- Na3Li3ZnNi2O6 [P31m]: MACE-MPA-0 (machine-learned potential) polycrystalline shear wave velocity 3.196 km s⁻¹, Debye temperature ΘD from the average sound velocity 473.3 K
- AgAlTe2 [I-42d], Ti substituting for Al, 25% Ti: HSE06 a 6.373 Å, unit-cell parameter c 12.31 Å, average nearest-neighbor distance at the 4-coordinate dopant site 2.697 Å, per-atom volume change ΔV/V0 1.383 %
- Mg2Pd [I4/mcm], (101) surface, 8.4 Å film: PBEsol E_vac − EF 3.8 eV
- CoTi2S4(100) slab [C2/m], 11.0 Å thick: PBEsol E_vac − EF 3.3 eV
- cubic calcium metasilicate perovskite, rhenium substituting for silicon, 1 out of 8: HSE06 substitution energy E_sub 5.3 eV
- HfTiGe2O8 [Cm]: HSE06 a 10.46 Å, unit-cell edge length b 3.765 Å, unit-cell parameter c 7.510 Å
- Sc2MoGa5 [I4mm], neutral vacancy on the molybdenum sublattice, 32-atom cell, chemical potentials of the pure elements: PET-OMat-S (machine-learned potential) ΔEf 0.7 eV
- Sr2CaMg3, (110) film, about 9 Å thick (on the ordered crystal's own axes), with Na for the outermost Ca: r2SCAN calculated Eg 0.0 eV
- Rh4Ni3Ge(100) slab [I4/mmm], 3.8 Å thick: PBEsol+DMFT largest local d moment surviving at long times in the paramagnet 0.506 μ_B, largest instantaneous d-shell moment m_inst 1.252 μ_B, ratio of the quasiparticle effective mass to the band mass 1.873
- KB3S5 [P1], aluminum substituting for boron (site 2 of 3), 1 out of 12: HSE06 calculated maximum gap around the Fermi energy 3.468 eV, calculated electronic gap between occupied and empty levels 3.468 eV
- Ir3Zn7 [P-1], mercury substituting for zinc (site 4 of 4), 1 out of 21: r2SCAN electronic density of states near the Fermi level (within about 0.4 eV) 0.276 states/eV per atom
- LiTlSe2(110) slab [I-42d], 10.5 Å thick: r2SCAN calculated Eg 1.5 eV
- HfTaVC2 [R3m], neutral vacancy on the hafnium sublattice, 35-atom cell, chemical potentials of the pure elements: optB86b-vdW (remark: doubtful: it includes the strain energy of another functional's geometry) ΔEf 5.3 eV
- Cd5ZnS4Se2 [Cm]: HSE06 calculated maximum gap around the Fermi energy 1.942 eV, calculated electronic gap between occupied and empty levels 1.942 eV
- Ba2GeSe4 [P21/m], iron substituting for germanium, 1 out of 4: SOGGA total magnetic moment per cell 4 μ_B, maximum site-projected spin moment 3.013 μ_B
- Sr2Zn3Ga4Ge [P-4m2], neutral Ge-on-Ga antisite (site 3 of 3), 30-atom cell, from the pure elements: HSE06 (remark: doubtful: it includes the strain energy of another functional's geometry) ΔEf 0.1 eV